First-principles data

Y2Ir4InSi3 in P-4m2
functional: DFT (r2SCAN)
λ at the reflectance dip: 570 nm
dip reflectivity R$_{dip}$: 49 %